Calculated properties

compound	space group	system	functional	remark	result
rubidium sodium arsenide (Rb₃Na₃As₂)	R3̄m, no. 166	-	DFT (LDA)	-	highest zone-centre vibration of the computed cell 289.8 cm⁻¹
NaAgBe2Sb2	C2/m	-	DFT (r2SCAN)	doubtful: this method may have relaxed the cell to another structure than the given one	highest zone-centre vibration of the computed cell 513.5 cm⁻¹
InGaAl₂P₃As	Cm, no. 8	-	DFT (r2SCAN)	-	highest zone-centre vibration of the computed cell 419.5 cm⁻¹; energy of mixing from In2Al2P3As and Ga2Al2P3As in the Fmm2 structure -0.630 meV/atom
zirconium vanadium bromide (ZrVBr₆)	P3̄1m, no. 162	at 4.5 GPa	r2SCAN+D3(BJ)	-	highest zone-centre vibration of the computed cell 294.9 cm⁻¹; largest spin moment on one atom 2.440 μB
NiCN₂ (nickel carbodiimide)	P6̄m2, no. 187	at 16 GPa	PET-OMat-S (machine-learned potential)	-	highest zone-centre vibration of the computed cell 2011 cm⁻¹
SbTeI (antimony telluroiodide)	P3m1, no. 156	-	r2SCAN+D3(BJ)	-	highest zone-centre vibration of the computed cell 180.7 cm⁻¹
Ag₂HgSiSe₄	Pmn2₁, no. 31	-	DFT-PBEsol	-	highest zone-centre vibration of the computed cell 406.6 cm⁻¹
Cu₄Si₂S₄TeSe	Cm, no. 8	-	hybrid DFT (HSE06)	-	highest zone-centre vibration of the computed cell 559.5 cm⁻¹; energy of mixing from Cu2SiS2Se and Cu2SiS2Te in the Imm2 structure 1.991 meV/atom